{"compound": "Ir (0001) surface", "space_group": "R-3m, rhombohedral", "system": "slab thickness = 13.3 Å", "method": "PBEsol", "density of states within about 0.2 eV of the Fermi level [states/eV per atom]": 1.214}